{"formula": "trigonal Po3Ra2Sr(10-10) slab", "sg": "P-3m1", "case": "8.7 Å film", "xc": "DFT-r2SCAN", "ionisation energy [eV]": 4.36}
{"formula": "Ag2Cu3", "sg": "P4/mmm", "xc": "DFT-PBEsol", "remark": "without LO-TO splitting", "highest phonon wavenumber at q = 0 (without LO–TO splitting) [cm^-1]": 243}
{"formula": "monoclinic magnesium pyrovanadate", "sg": "C2/m", "xc": "r2SCAN+D3(BJ)", "remark": "doubtful", "m_e* [mₑ]": 2.33}
{"formula": "Mg2SnSiN4", "sg": "P2221", "case": "P substituting for N (next to 2 Si), 12.5% P", "xc": "DFT-r2SCAN", "calculated widest band gap in the vicinity of the Fermi level [eV]": 1.115, "calculated occupied-unoccupied gap [eV]": 1.115}